According to r²SCAN+D3(BJ), a sheet of ZrTeS4 (P2/m) (2 layers) has a cleavage energy of 0.32 J/m^2.

According to r²SCAN+D3(BJ), an ultrathin sheet of Zr4S7Se (Cm, monoclinic) (3-layer-thick film) has a cleavage energy of 0.39 J/m^2.

According to r²SCAN+D3(BJ), a sheet of Hf2SnS6 (P-31m) (3 layers) has a cleavage energy of 0.32 J/m^2.

According to PET-OMat-S+D3(BJ) (machine-learned potential), an ultrathin sheet of BiSb3Te6 (Pm, monoclinic) (1L) has a cleavage energy of 0.38 J/m^2.

At the SevenNet-l3i5+D3(BJ) (machine-learned potential) level, an ultrathin sheet of Ag2HfCl6 (P-31m, trigonal) (4-layer-thick film) shows a cleavage energy of 0.21 J/m^2.

At the rVV10 level, a sheet of GaAlS3 (Cmc21) (2 layers) shows a cleavage energy of 0.36 J/m^2.

According to r²SCAN+D3(BJ), an ultrathin sheet of Mg2VBr6 (C2/m, monoclinic) (1L) has a cleavage energy of 0.21 J/m^2.

At the r²SCAN+D3(BJ) level, an ultrathin sheet of ScSbSe2Te (Cm, monoclinic) (2-layer-thick film) shows a cleavage energy of 0.34 J/m^2.

At the rVV10 level, an ultrathin sheet of SnMoS3Se (C2/m, monoclinic) (1L) shows a cleavage energy of 0.43 J/m^2.

According to r²SCAN+D3(BJ), an ultrathin sheet of NbOBr2 (niobium oxide dibromide) (C2, monoclinic) (1L) has a cleavage energy of 0.24 J/m^2.

According to r²SCAN+rVV10, an ultrathin sheet of Ge6SnSe8 (R-3, rhombohedral) (2-layer-thick film) has a cleavage energy of 0.31 J/m^2.

At the rVV10 level, an ultrathin sheet of Zr2SSe3 (Pmn21, orthorhombic) (4-layer-thick film) shows a cleavage energy of 0.38 J/m^2.